DFT results

Fe2Pd5 (C2/c), (001) surface, 3.5 Å film
functional: PBEsol
surface energy: 2.03 J/m2

monoclinic ordered PbZr0.75Ti0.25O3 (Cm), S incorporated on the O sublattice (S_{O}) (site 2 of 7), S doping level: 8.33%
functional: HSE06
lattice constant a: 11.13 Å
lattice constant b: 11.15 Å
lattice constant c: 5.203 Å
mean distance from the doped site to its 2 nearest neighbours: 2.605 Å
change in volume per atom: 13.77 %

rhombohedral Ti3TaCo8 (R3m), neutral vacant Co site (Va_{Co}) (site 2 of 4), supercell of 36 atoms
functional: r2SCAN
remark: doubtful
density of states within about 0.4 eV of the Fermi level: 1.165 states/eV per atom
spin polarisation near the Fermi level: -24.80 %
net spin moment of the cell: 22.83 μB
largest spin moment on one atom: 1.613 μB

SnGeSSe3 (P21/m), sheet, 1 layer
functional: rVV10
electron affinity: 5.80 eV

(11-20) hexagonal SrAuP surface (P63/mmc), film 8.6 angstroms in thickness
functional: sX-LDA
ionization energy: 3.85 eV

6R-TaS2 (R3m), Ti incorporated on the Ta sublattice (Ti_{Ta}) (site 1 of 2), sublattice concentration 1/8
functional: r2SCAN
remark: doubtful: the cells may differ in a second way, such as a distortion that only some of them made, so their differences needn't come from the stated change
density of states within about 0.4 eV of the Fermi level: 0.464 states/eV per atom

(110) orthorhombic Rb2PdF3Br surface (Amm2), film 7.2 angstroms in thickness
functional: HSE06
remark: doubtful: the cells may differ in a second way, such as a distortion that only some of them made, so their differences needn't come from the stated change
theoretical smallest direct gap: 3.734 eV

orthorhombic InSnGaTe3 (Fmm2)
functional: BEEF-vdW
theoretical band gap: 0.00 eV

AgAlSe2O8 (C2/m), Ge substituting for Al, 1 in 4
functional: PBEsol
substitution energy: 4.97 eV

(11-20) trigonal TiNbCAs surface (P-3m1), film 8.1 angstroms in thickness
functional: HSE06
work function: 4.22 eV

(11-20) rhombohedral Pb3Sn2S2Se3 surface (R3m), film 6.3 angstroms in thickness
functional: LDA
remark: doubtful: the cells may differ in a second way, such as a distortion that only some of them made, so their differences needn't come from the stated change
theoretical band gap: 0.55 eV

tetragonal ScGa3Al2N6 (P-4m2), Zn incorporated on the Ga sublattice (Zn_{Ga}) (site 1 of 2), sublattice concentration 1/12
functional: r2SCAN
remark: doubtful
net spin moment of the cell: 0.333 μB
largest spin moment on one atom: 0.103 μB

(10-10) hexagonal MnCoGe surface (P-62m), film 10.5 angstroms in thickness
functional: PBEsol
density of states within about 0.2 eV of the Fermi level: 0.668 states/eV per atom
spin polarisation near the Fermi level: -28.15 %
largest spin moment on one atom: 3.422 μB

tetragonal CaY3Ag4 (P4/mmm), neutral vacant Y site (Va_{Y}) (site 3 of 3), supercell of 32 atoms
functional: HSE06
density of states within about 0.4 eV of the Fermi level: 0.631 states/eV per atom

WTi2SiC4 (Pm), neutral C vacancy (next to 2 Si and 2 W), 32-atom cell, from the pure elements
functional: PET-OMAD-S (machine-learned potential)
formation energy: 1.54 eV

Pb2CdSe3 (P-3m1), (10-10) surface, 7.3 Å film
functional: r2SCAN
surface energy: 0.39 J/m2

hexagonal V4InC2Sb (P-6m2)
functional: r2SCAN
lattice constant a: 3.120 Å
lattice constant c: 12.79 Å

Tl2HfSe3 (P21/m), (010) surface, 5.9 Å film
functional: HSE06
theoretical band gap: 2.25 eV

CsInVCl6 (P312), (11-20) surface, 9.8 Å film
functional: r2SCAN+rVV10
remark: not the ground state; doubtful: the cell's symmetry or starting geometry may have kept it from a lower structure
surface energy: 0.42 J/m2

LaPt3B (P4mm), Au substituting for Pt (9-fold site), 5.56% Au
functional: PBEsol
density of states within about 0.4 eV of the Fermi level: 0.284 states/eV per atom

CaPd2GeSi (I4mm), Sn substituting for Si, 1 in 5
functional: r2SCAN
substitution energy: 0.49 eV

orthorhombic ordered InAs0.75Sb0.25 (Pmm2), neutral F interstitial (F_{i}), supercell of 32 atoms
functional: r2SCAN
largest shift of a host atom: 0.242 Å

orthorhombic ordered BeCu2Si0.5Ge0.5Se4 (Imm2)
functional: optPBE-vdW
formation energy: -0.35 eV/atom

BaCu (R-3m), La substituting for Ba, 1 in 14
functional: r2SCAN
density of states within about 0.4 eV of the Fermi level: 0.792 states/eV per atom